Calculations on an isolated slab with 6 metal-atom layers built from bulk non-polar Pbcn HfO2 in the (100) orientation (1 adsorbed H2O per face per 30 Å² surface unit cell, indices based on a 4.9 × 5.7 × 5.2 Å unit cell) with HSE06 on r2SCAN+rVV10 geometries (remark: not checked against measurements; sensitive to the arrangement of H; the k-mesh can miss a band edge) yield an ionization energy averaged over both surfaces of 7.92 eV, a mean electron affinity of the two faces of 1.98 eV and a calculated energy gap (counting any surface states) of 5.94 eV.
With r2SCAN+rVV10, we obtain for a vacuum-separated ZrO2 (111) slab containing 5 cation layers and constructed from the monoclinic structure (space group P21/c) (1 HF adsorbed on each surface per 49 Å² cell) (remark: not checked against measurements; sensitive to the arrangement of H; the k-mesh can miss a band edge) an ionization energy averaged over both surfaces of 7.60 eV, a mean electron affinity of the two faces of 3.31 eV and a calculated energy gap (counting any surface states) of 4.29 eV.
Calculations on a vacuum-separated Hf0.5Zr0.5O2 (001) slab containing 6 cation layers and constructed from the monoclinic structure (space group P21/c) (alternating planes of hafnium and zirconium, oxygen atoms added as peroxide, 1 on each face per 27 Å² cell) with HSE06 on r2SCAN+rVV10 geometries (remark: not checked against measurements; the k-mesh can miss a band edge) yield an IP (surface with the higher vacuum level) of 8.00 eV, an ionisation energy on the lower-vacuum-level side of 7.66 eV, an EEA on the high-vacuum-level side of the film of 3.04 eV, an electron affinity of the surface with the lower vacuum level of 2.70 eV and a calculated energy gap (counting any surface states) of 4.96 eV.